When an O atom (neighbours Ga at 1.86 Å (which has 4 O), Zn at 1.96 Å (4 O), In at 2.07 Å (5 O)) in amorphous In-Ga-Zn oxide (In:Ga:Zn = 4:1:1) (defect-free, quenched sample 7, 1 eV broadening, energy scale calibrated to ZnO's measured peak) is calculated with LAK with a full core hole on r2SCAN geometries (remark: not checked against measurements; a learned potential made the glass), the cross section at the 1st of 3 maxima in the O K-edge NEXAFS spectrum is 0.83 Mb, the cross section at the 2nd of 3 maxima in the O K-edge NEXAFS is 0.87 Mb and the photoabsorption cross-section σ at the 3rd of 3 O K-edge peaks is 0.46 Mb. When an O atom (neighbours Ga at 1.88 Å (which has 4 O), Zn at 1.97 Å (4 O), Zn at 2.01 Å (3 O), Zn at 2.03 Å (4 O); 3.19 Å from the defect) at an O vacancy (charge +2; the missing O was bonded to 2 Ga and 1 Zn; nearest metals Zn at 2.3 Å, Ga at 2.9 Å, Ga at 2.9 Å, Zn at 3.0 Å and Zn at 3.2 Å) in amorphous Ga-Zn oxide (Ga:Zn = 1:5) (1 eV broadening, energy scale calibrated to ZnO's measured peak) is calculated with r2SCAN with half a core hole (remark: not checked against measurements; a learned potential made the glass; includes a lasting rearrangement of the glass), the cross section at the 1st of 4 maxima in the O K-edge NEXAFS spectrum is 1.02 Mb, the cross section at the 2nd of 4 maxima in the O K-edge NEXAFS is 0.86 Mb, the photoabsorption cross-section σ at the 3rd of 4 O K-edge peaks is 0.91 Mb and the cross section at the 4th of 4 maxima in the O K-edge XANES is 0.97 Mb. We ran LAK with a full core hole on r2SCAN geometries on an O atom (neighbours In at 2.02 Å (which has 4 O), In at 2.08 Å (5 O), In at 2.32 Å (6 O), In at 2.44 Å (6 O); 2.48 Å from the defect) at an O vacancy (charge +2; the missing O was bonded to 3 In; nearest metals In at 2.3 Å, In at 2.3 Å, In at 2.4 Å, Zn at 3.1 Å and In at 3.6 Å) in amorphous In-Zn oxide (In:Zn = 2:1) (1 eV broadening, energy scale calibrated to ZnO's measured peak) (remark: not checked against measurements; a learned potential made the glass) and found that its cross section at the 1st of 3 maxima in the O K-edge NEXAFS spectrum is 0.30 Mb, its cross section at the 2nd of 3 maxima in the O K-edge NEXAFS is 1.01 Mb and its photoabsorption cross-section σ at the 3rd of 3 O K-edge peaks is 0.71 Mb. When an O atom (neighbours Ga at 1.88 Å (which has 4 O), Ga at 1.96 Å (5 O), In at 2.20 Å (5 O), Zn at 2.37 Å (5 O)) in a-InGaZnO (In:Ga:Zn = 1:3:2) (defect-free, quenched sample 5, 1 eV broadening, energy scale calibrated to ZnO's measured peak) is calculated with LAK with a full core hole on r2SCAN geometries (remark: not checked against measurements; a learned potential made the glass), the cross section at the 1st of 3 maxima in the O K-edge NEXAFS spectrum is 1.09 Mb, the cross section at the 2nd of 3 maxima in the O K-edge NEXAFS is 0.81 Mb and the photoabsorption cross-section σ at the 3rd of 3 O K-edge peaks is 0.73 Mb. We ran r2SCAN with half a core hole on an O atom (neighbours Zn at 1.94 Å (which has 4 O), Zn at 1.96 Å (4 O), Zn at 1.99 Å (4 O), Zn at 2.00 Å (4 O)) in a-InGaZnO (In:Ga:Zn = 5:1:6) (defect-free, quenched sample 6, 1 eV broadening, energy scale calibrated to ZnO's measured peak) (remark: not checked against measurements; a learned potential made the glass) and found that its cross section at the 1st of 2 maxima in the O K-edge NEXAFS spectrum is 1.06 Mb and its cross section at the 2nd of 2 maxima in the O K-edge NEXAFS is 1.12 Mb. When an O atom (neighbours Ga at 1.83 Å (which has 4 O), Zn at 1.97 Å (4 O), Zn at 2.07 Å (4 O), Zn at 2.31 Å (4 O)) in amorphous GaZnO_x (Ga/Zn = 1/1) (defect-free, quenched sample 3, 1 eV broadening, energy scale calibrated to ZnO's measured peak) is calculated with r2SCAN with a full core hole (remark: not checked against measurements; a learned potential made the glass), the cross section at the 1st of 3 maxima in the O K-edge NEXAFS spectrum is 0.85 Mb, the cross section at the 2nd of 3 maxima in the O K-edge NEXAFS is 1.30 Mb and the photoabsorption cross-section σ at the 3rd of 3 O K-edge peaks is 0.35 Mb. We ran LAK with a full core hole on r2SCAN geometries on an O atom (neighbours Zn at 1.91 Å (which has 3 O), Zn at 2.07 Å (4 O), Zn at 2.14 Å (4 O), In at 2.14 Å (5 O); 2.35 Å from the defect) at an O vacancy (charge +2; the missing O was bonded to 1 In and 3 Zn; nearest metals Zn at 1.7 Å, Zn at 1.9 Å, Zn at 2.5 Å, In at 2.7 Å and Zn at 3.3 Å) in amorphous InZnO_x (In/Zn = 1/5) (1 eV broadening, energy scale calibrated to ZnO's measured peak) (remark: not checked against measurements; a learned potential made the glass; includes a lasting rearrangement of the glass) and found that its cross section at the 1st of 2 maxima in the O K-edge NEXAFS spectrum is 1.14 Mb and its cross section at the 2nd of 2 maxima in the O K-edge NEXAFS is 0.49 Mb. We ran r2SCAN with half a core hole on the mean spectrum of 8 random O atoms in a-InGaZnO (In:Ga:Zn = 1:1:2) (defect-free, quenched sample 6, 1 eV broadening, energy scale calibrated to ZnO's measured peak) (remark: not checked against measurements; a learned potential made the glass) and found that its cross section at the 1st of 2 maxima in the O K-edge NEXAFS spectrum is 1.01 Mb and its cross section at the 2nd of 2 maxima in the O K-edge NEXAFS is 0.92 Mb.